Ba2HoCu3O7 (Pmmm, #47) by r2SCAN => O 2p electron count per atom (filled states) 5.1, centre of gravity of the occupied O 2p states with respect to the Fermi energy -2.74 eV
sodium tricyanomelaminate trihydrate (P-62c, #190) by r2SCAN+SOC => valence-band spin-splitting energy 0.00 meV, conduction-electron spin splitting 0.00 meV
CaCd4F10 (I4/mmm, #139) by r2SCAN => m* of holes parallel to the (001) plane 2.5 m_e, hole mass parallel to the c-axis 15 m_e
Co2GaAl (P4/mmm, #123) by r2SCAN => mean atoms-in-molecules (AIM) basin volume for Co 14.7 Å^3, mean atoms-in-molecules (AIM) basin volume for Ga 11.5 Å^3, mean atoms-in-molecules (AIM) basin volume for Al 5.1 Å^3
YFe3Si2 (P6/mmm, #191) by r2SCAN => absorption cross section per unit volume of a small sphere in water from 400 to 700 nm 16 μm²/μm³, absorption cross section per unit volume of a small sphere in water from 700 to 1350 nm 5.0 μm²/μm³
SrAm2(PO4)2 (R-3m, #166) by r2SCAN shifted to the HSE06 gap => refractive index in the long-wavelength limit 1.97, high-frequency dielectric constant ε_∞ 3.90, index of refraction n for 589 nm light 2.08, optical birefringence (λ → ∞) 0.070, birefringence Δn at 589 nm 0.128, direct absorption onset at α = 1 μm⁻¹ 2.81 eV
CaAc2InN (P4/mmm) by r2SCAN+rVV10 => In 5p electron count per atom (filled states) 2.4, centre of gravity of the occupied In 5p states with respect to the Fermi energy -1.02 eV, N 2p electron count per atom (filled states) 4.1, centre of gravity of the occupied N 2p states with respect to the Fermi energy -2.71 eV
BiCr(SeO3)3 (P212121, #19) by r2SCAN+U => Bi 6s electron count per atom (filled states) 1.8, VBM-referenced center of mass of the occupied Bi 6s partial DOS -8.72 eV, Bi 6p electron count per atom (filled states) 1.3, VBM-referenced center of mass of the occupied Bi 6p partial DOS -4.36 eV, Cr 3d electron count per atom (filled states) 4.0, VBM-referenced center of mass of the occupied Cr 3d partial DOS -2.12 eV